{"formula": "Ni2Si", "sg": "Pnma", "case": "(100) surface, 7.5 Å film", "xc": "r²SCAN", "workfunction [eV]": 4.71, "expt.": "Ni2Si (Pnma): work function 4.94 eV"}
{"formula": "In", "sg": "I4/mmm", "case": "(001) surface, 9.1 Å film", "xc": "PBE", "workfunction [eV]": 3.89, "expt.": "In (tetragonal, In type, I4/mmm): work function 4.08 eV"}